DFT results

Sc3GeSe2 (Immm)
functional: r2SCAN meta-GGA
enthalpy of formation: -1.60 eV per atom

Bi3Ge5PoO15(BO3) (P1, No. 1)
functional: r2SCANh
enthalpy of formation: -1.65 eV per atom

NaPb14GdS16 (I4/mmm, No. 139)
functional: r2SCAN+rVV10
enthalpy of formation: -0.84 eV per atom

CdGeN2 (Pna21)
functional: r2SCAN+rVV10
enthalpy of formation: -0.17 eV per atom

Na2Mg3Zn3Be4Sc2Se14 (Pm, No. 6)
functional: HSEsol
enthalpy of formation: -1.23 eV per atom

Li2CdGeSe4 (Pmn2_1, No. 31)
functional: r2SCAN+rVV10
enthalpy of formation: -0.87 eV per atom

NaBiTe2 (Fd-3m, No. 227)
functional: r2SCAN meta-GGA
enthalpy of formation: -0.65 eV per atom

LaVO4 (I4_1/a, No. 88)
functional: HSE06 hybrid DFT
enthalpy of formation: -3.12 eV per atom